We ran PBEsol on Be₇B [Fm3̄m] and found that its shear modulus of elasticity is 55 GPa and its elastic modulus is 145 GPa.